{"formula": "tetragonal HfTi2Pd", "sg": "P4mm", "xc": "DFT (r2SCAN)", "σ_abs/V for a small spherical nanoparticle in water at λ = 400–700 nm [μm²/μm³]": 16, "σ_abs/V for a small spherical nanoparticle in water at λ = 700–1350 nm [μm²/μm³]": 3.8}
{"formula": "tetragonal CaSc4In5", "sg": "P4/mmm", "xc": "DFT (r2SCAN)", "σ_abs/V for a small spherical nanoparticle in water at λ = 400–700 nm [μm²/μm³]": 16, "σ_abs/V for a small spherical nanoparticle in water at λ = 700–1350 nm [μm²/μm³]": 4.6}
{"formula": "tetragonal HfPd5Zn", "sg": "P4/mmm", "xc": "DFT (r2SCAN)", "σ_abs/V for a small spherical nanoparticle in water at λ = 400–700 nm [μm²/μm³]": 8.1, "σ_abs/V for a small spherical nanoparticle in water at λ = 700–1350 nm [μm²/μm³]": 6.7}
{"formula": "cubic NaPtCd2", "sg": "Fm-3m", "xc": "DFT (r2SCAN)", "σ_abs/V for a small spherical nanoparticle in water at λ = 400–700 nm [μm²/μm³]": 26, "σ_abs/V for a small spherical nanoparticle in water at λ = 700–1350 nm [μm²/μm³]": 2.5}
{"formula": "orthorhombic PdAuGa3", "sg": "Immm", "xc": "DFT (r2SCAN)", "σ_abs/V for a small spherical nanoparticle in water at λ = 400–700 nm [μm²/μm³]": 13, "σ_abs/V for a small spherical nanoparticle in water at λ = 700–1350 nm [μm²/μm³]": 2.7}
{"formula": "monoclinic Y2Ni2Ir", "sg": "C2/c", "xc": "DFT (r2SCAN)", "σ_abs/V for a small spherical nanoparticle in water at λ = 400–700 nm [μm²/μm³]": 14, "σ_abs/V for a small spherical nanoparticle in water at λ = 700–1350 nm [μm²/μm³]": 4.7}
{"formula": "TaNb4Ir5", "sg": "P4/mmm", "xc": "DFT (r2SCAN)", "σ_abs/V for a small spherical nanoparticle in water at λ = 400–700 nm [μm²/μm³]": 7.9, "σ_abs/V for a small spherical nanoparticle in water at λ = 700–1350 nm [μm²/μm³]": 7.1}
{"formula": "hexagonal Sc5Pd3", "sg": "P6_3/mcm", "xc": "DFT (r2SCAN)", "σ_abs/V for a small spherical nanoparticle in water at λ = 400–700 nm [μm²/μm³]": 22, "σ_abs/V for a small spherical nanoparticle in water at λ = 700–1350 nm [μm²/μm³]": 5.3}